First-principles data

Crystal	Symmetry	Case	Method	Remark	Substitution energy E$_{sub}$ [eV]
Hf$_3$FePt$_{12}$ intermetallic	P4/mmm, no. 123	Zr$_\text{Hf}$ (site 1 of 2), 1-in-6 replacement	optPBE-vdW	doubtful: it includes the strain energy of another functional's geometry	0.19
HfRh6Ge3P	P-6m2	Ga substituting for Ge, 1 in 9	HSE06	doubtful: it includes the strain energy of another functional's geometry	-0.03
CsKMgPb intermetallic	Pm, no. 6	Sb$_\text{Pb}$, 1-in-12 replacement	HSE06	-	-0.98
TiTaC	R3m	Zr substituting for Ta (site 1 of 2), 1 in 8	PET-OMat-S (machine-learned potential)	-	0.11